DFT results

Calculations on WF6 adsorbed on a full inhibitor layer of acetic acid (bound by AcOH + OH* → C2H3O2* + H2O; 3.4 per nm²) on amorphous SiO2 with 4.1 OH per nm² (1.45 nm² cell) with HSE06-D3(BJ)//r²SCAN+rVV10 (remark: not checked against measurements; one patch of a glass that a learned potential made; the slab has a lower form) yield an adsorption energy for molecular (undissociated) adsorption, negative if favorable of -0.46 eV. With r²SCAN+rVV10, we obtain for (cyclopentadienyl)trimethoxohafnium adsorbed on a full inhibitor layer of bis(dimethylamino)dimethylsilane (bound by SiMe2(NMe2)2 → SiC6H17N2* + ½ H2; 1.9 per nm²), less one molecule per cell, on clean (0001) surface of ruthenium (cell footprint 1.57 nm²) (remark: not checked against measurements) an adsorption energy for molecular (undissociated) adsorption, negative if favorable of -1.68 eV.